DFT results

rhombohedral InScAl3N5 [R3m, #160], +2.4% strain along the [0001] axis, no transverse cell relaxation
functional: DFT (LDA)
calculated band gap: 1.5 eV

SnCdS2 [P3m1], on the lattice of SnHgS2
functional: WC
near-Fermi-level density of states (DOS, window half-width ≈ 0.2 eV): 0.248 states/eV per atom

monoclinic Ra3Sr3S5O [Cm, #8]
functional: DFT-PBEsol
hole conductivity effective mass (directional harmonic mean): 0.632 m_e
shear modulus (VRH average): 21.49 GPa
Young's modulus E in the Hill approximation: 52.75 GPa
highest phonon frequency at q = 0 for the cell used in the calculation: 254.1 1/cm
mixing energy relative to RaSrS2 and RaSrO2 in the R-3m structure: 55.84 meV/atom
ν_VRH: 0.227

monoclinic Ag2CdSnSTe3 [Cm, #8], -3% axial strain in the [010] direction
functional: DFT-PBEsol
remark: without LO-TO splitting
ω_max(Γ): 288 1/cm

orthorhombic Ca6PtAg [Amm2, #38]
functional: r²SCAN+SOC
near-Fermi-level density of states (DOS, window half-width ≈ 0.2 eV): 0.715 states/eV per atom

orthorhombic Ba2CuPtGe6 [Amm2, #38]
functional: hybrid DFT (HSE06)
E_f: -0.5 eV atom⁻¹

hexagonal TiMoInC [P-6m2, #187]
functional: PET-OMAD-S (machine-learned potential)
C44: 89.59 GPa
ν_VRH: 0.260
longitudinal sound velocity vl (polycrystalline): 5.761 km s⁻¹
transverse wave speed cT in a polycrystalline solid: 3.283 km s⁻¹
Debye temperature ΘD from the average sound velocity: 447.0 K

tetragonal Sr2PtSe [P4/mmm, #123]
functional: DFT-PBEsol
calculated band gap: 1.2 eV

Sn3ZnO4 [Amm2]
functional: DFT (LDA)
remark: doubtful: it includes the strain energy of another functional's geometry
E_f: -1.4 eV atom⁻¹

cubic TiIrZnCu [F-43m, #216]
functional: hybrid DFT (HSE06)
E_f: -0.3 eV atom⁻¹

tetragonal MgAg2SiTe4 [I-42m, #121]
functional: DFT (r2SCAN)
hole conductivity effective mass (directional harmonic mean): 0.286 m_e

orthorhombic Ge3Si3C2 [Pmm2, #25], at 1.5 GPa
functional: DFT (r2SCAN)
lowest Γ-point phonon frequency excluding acoustic modes (imaginary reported as negative): 94.99 1/cm

orthorhombic SrCuO2, under biaxial strain of -1% in the (010) plane
functional: PET-OMAD-S (machine-learned potential)
volume: 14 A^3/atom

tetragonal InAl4Sb5 [I-4m2, #119]
functional: r²SCAN+D3(BJ)
lowest Γ-point phonon frequency excluding acoustic modes (imaginary reported as negative): 42.44 1/cm
relative permittivity εr (electronic contribution, averaged over directions): 10.79
long-wavelength refractive index n∞ averaged over polarisation directions: 3.285

orthorhombic YCuSSe [Cmm2, #35]
functional: GW (G0W0 from PBEsol)
calculated band gap: 1.6 eV

AgAlS2 [R-3m], -2.4% uniaxial strain along [1-100]
functional: HSE06+BSE
589 nm refractive index with excitonic contributions included: 2.926
expt.: unstrained AgAlS2 (chalcopyrite, I-42d): refractive index 2.3